{"formula": "bare Ru(0001)", "case": "(cyclopentadienyl)tris(dimethylamido)hafnium adsorbed on a full inhibitor layer of acetic acid (bound by AcOH → C2H3O2* + ½ H2; 7.6 per nm²), 1.57 nm² cell, gas at 10 Pa", "xc": "transition-state theory on rev-vdW-DF2//r2SCAN+rVV10", "remark": "not checked against measurements; with estimated vibrations", "base-10 logarithm of the equilibrium fractional coverage of the intact adsorbate at 250 °C, without reactions": -11.3}
{"formula": "amorphous SiO2 surface bearing 4.1 OH groups per nm²", "case": "tricarbonyl(1,3-cyclohexadiene)ruthenium adsorbed on a full inhibitor layer of trimethoxy(propyl)silane (bound by Si(nPr)(OMe)3 + H* → SiC5H13O2* + CH4O; 2.8 per nm²), less one molecule per cell,, 1.45 nm² periodic slab, gas held at 10 Pa", "xc": "transition-state theory on ωB97M-V//r2SCAN+rVV10", "remark": "not checked against measurements; one patch of a glass that a learned potential made; the slab has a lower form; with estimated vibrations", "base-10 logarithm of the equilibrium fractional coverage of the intact adsorbate at 250 °C, without reactions": -7.6}
{"formula": "amorphous HfO2 surface bearing 6.7 OH groups per nm²", "case": "MoCl5 adsorbed on a full inhibitor layer of butylphosphonic acid (bound by BuPO3H2 + OH* → PC4H10O3* + H2O; 3.3 per nm²), 1.19 nm² periodic slab, gas held at 10 Pa", "xc": "transition-state theory on HSE06-D3(BJ)//r2SCAN+rVV10", "remark": "not checked against measurements; one patch of a glass that a learned potential made; the adsorbed precursor has a lower state, perhaps behind a barrier; with estimated vibrations", "base-10 logarithm of the equilibrium fractional coverage of the intact adsorbate at 400 °C, without reactions": -8.3}
{"formula": "bare NiSi(010), in the setting Pnma, whose b is the shortest axis", "case": "MoCl5 adsorbed, 1.13 nm² cell, gas at 10 Pa", "xc": "transition-state theory on r2SCAN+rVV10", "remark": "not checked against measurements; the slab has a lower form", "base-10 logarithm of the equilibrium fractional coverage of the intact adsorbate at 250 °C, without reactions": 0.0}